Computed values

With rev-vdW-DF2, we obtain for a neutral Ru interstitial in RuBr3 (space group P63/mcm) (under +1.2% of biaxial strain in the (0001) plane, 24-atom cell) a largest shift of a host atom of 0.152 Å.

With r2SCAN meta-GGA, we obtain for a $\mathrm{O_{i}}^{0}$ center in AlB2-type titanium diboride (24-site supercell) a largest shift of a host atom of 0.214 Å.

Calculations on a $\mathrm{Ag_{i}}^{0}$ center in silver (Ag) (27-site supercell) with DFT (PBEsol) yield a largest shift of a host atom of 0.395 Å.

With DFT (PBEsol), we obtain for a $\mathrm{Fe_{i}}^{0}$ center in cubic iron (Fe) (space group Fm$\bar{3}$m) (27-site supercell) (remark: doubtful) a largest shift of a host atom of 0.924 Å.

Calculations on a neutral Si vacancy (next to 1 C) in Si3C (space group R-3m) (32-atom cell) with r2SCAN meta-GGA yield a largest shift of a host atom of 0.456 Å.

With DFT (PBEsol), we obtain for a $\mathrm{O_{i}}^{0}$ center in rhombohedral nickel oxide (NiO) (space group R$\bar{3}$m) (28-site supercell) a largest shift of a host atom of 0.704 Å.

Calculations on a $\mathrm{F_{i}}^{0}$ center in CuAu-ordered InGaSb$_{2}$ (32-site supercell) with DFT (PBEsol) yield a largest shift of a host atom of 0.038 Å.

With DFT (PBEsol), we obtain for a $\mathrm{H_{i}}^{0}$ center in monoclinic CdZnW$_{2}$O$_{8}$ (space group P2) (24-site supercell) a largest shift of a host atom of 0.196 Å.

Calculations on a $\mathrm{Br_{i}}^{0}$ center in rhombohedral AgScBr$_{4}$ (space group R$\bar{3}$m) (24-site supercell) with PBE+D3(BJ) yield a largest shift of a host atom of 0.470 Å.

With DFT (PBEsol), we obtain for a $\mathrm{Li_{i}}^{0}$ center in NaCl-type calcium selenide (32-site supercell) a largest shift of a host atom of 0.247 Å.

Calculations on a neutral Mo interstitial in TaMoS2Te2 (space group P-6m2) (24-atom cell) with rev-vdW-DF2 yield a largest shift of a host atom of 1.016 Å.

Calculations on a neutral B interstitial in MoW2N3 (space group R32) (24-atom cell) with r2SCAN meta-GGA yield a largest shift of a host atom of 0.727 Å.

Calculations on a $\mathrm{H_{i}}^{0}$ center in hexagonal tin carbide (SnC) (space group P6$_{3}$mc) (32-site supercell) with DFT (PBEsol) yield a largest shift of a host atom of 0.651 Å.

With DFT (PBE), we obtain for a $\mathrm{O_{i}}^{0}$ center in half-Heusler GdPtBi (24-site supercell) a largest shift of a host atom of 0.525 Å.

Calculations on a neutral H interstitial in Mo4S7Se (space group P3m1) (48-atom cell) with PBE+D3(BJ) yield a largest shift of a host atom of 0.076 Å.

With DFT (PBEsol), we obtain for a neutral Li interstitial in Pb2SnTiO6 (space group P4mm) (30-atom cell) a largest shift of a host atom of 0.568 Å.

Calculations on a neutral O interstitial in HfZrSi2O8 (space group I-4m2) (36-atom cell) with DFT (PBE) yield a largest shift of a host atom of 0.746 Å.

Calculations on a $\mathrm{O_{i}}^{0}$ center in rhombohedral MgInAlO$_{4}$ (space group R3m) (28-site supercell) with DFT (PBEsol) yield a largest shift of a host atom of 0.821 Å.

With DFT (PBE), we obtain for a $\mathrm{P_{i}}^{0}$ center in rhombohedral Al$_{5}$PAs$_{4}$ (space group R3m) (30-site supercell) a largest shift of a host atom of 1.089 Å.

Calculations on a $\mathrm{Bi_{i}}^{0}$ center in orthorhombic Bi$_{4}$O$_{4}$Cl$_{3}$Br (space group Amm2) (24-site supercell) with DFT (PBE) yield a largest shift of a host atom of 1.603 Å.

With r2SCAN meta-GGA, we obtain for a $\mathrm{Va_{O}}^{0}$ center (site 1 of 4) in monoclinic ScInSi$_{2}$O$_{7}$ (space group C2) (33-site supercell) a largest shift of a host atom of 0.606 Å.

With DFT (PBEsol), we obtain for a $\mathrm{Cd_{i}}^{0}$ center in cubic Cd$_{4}$Te$_{3}$Se (space group P$\bar{4}$3m) (32-site supercell) a largest shift of a host atom of 0.144 Å.

Calculations on a $\mathrm{Va_{Nb}}^{0}$ center in monoclinic TaNbO$_{5}$ (space group C2/m) (28-site supercell) with DFT (PBE) yield a largest shift of a host atom of 3.087 Å.

With DFT (PBE), we obtain for a $\mathrm{H_{i}}^{0}$ center in zinc-blende cadmium oxide (32-site supercell) a largest shift of a host atom of 0.602 Å.

With PBE+D3(BJ), we obtain for a $\mathrm{O_{i}}^{0}$ center in trigonal Be$_{3}$CS (space group P3m1) (-1.2% biaxial epitaxial strain on (0001) (ordered-phase indexing), 35-atom simulation cell) a largest shift of a host atom of 0.627 Å.

Calculations on a $\mathrm{Va_{O}}^{0}$ center (5-fold site) in orthorhombic calcium iridate (CaIrO$_{3}$) (space group Cmcm) (30-site supercell) with DFT (PBEsol) yield a largest shift of a host atom of 0.118 Å.

Calculations on a neutral Ge interstitial in SnGe3 (space group P-4m2) (32-atom cell) with DFT (PBEsol) yield a largest shift of a host atom of 0.115 Å.

With DFT (PBEsol), we obtain for a $\mathrm{Li_{i}}^{0}$ center in hexagonal In$_{2}$GaAlO$_{6}$ (space group P$\bar{6}$m2) (30-site supercell) a largest shift of a host atom of 0.146 Å.

With DFT (PBE), we obtain for a $\mathrm{O_{i}}^{0}$ center in tetragonal tungsten disilicide (+1% biaxial strain in the (001) plane, 27-atom supercell) a largest shift of a host atom of 0.272 Å.

With DFT (PBEsol), we obtain for a $\mathrm{O_{i}}^{0}$ center in gamma-lithium metaborate (32-site supercell) a largest shift of a host atom of 0.684 Å.

Calculations on a $\mathrm{H_{i}}^{0}$ center in rhombohedral InGaO$_{3}$ (space group R$\bar{3}$) (40-site supercell) with DFT (PBE) yield a largest shift of a host atom of 0.420 Å.

Calculations on a $\mathrm{Si_{i}}^{0}$ center in tetragonal LaRuSi (space group P4/nmm) (24-site supercell) with DFT (PBE) yield a largest shift of a host atom of 0.523 Å.